| crystal | symmetry | case | method | calculated smallest direct gap [eV] |
|---|---|---|---|---|
| (11-20) InAlPSb surface | R3m, No. 160 | 10.5 Å thin film | HSEsol+SOC | 1.303 |
| (11-20) PbCd2STe2 surface | P3m1, No. 156 | 9.3 Å thin film | sX-LDA | 2.076 |
| Pt3Sn2SeS9 | Cm | sheet, 1 layer | SCAN+rVV10 | 1.574 |
| (001) CsBF4 surface | Pnma, No. 62 | 11.5 Å thin film | DFT (LDA) | 7.140 |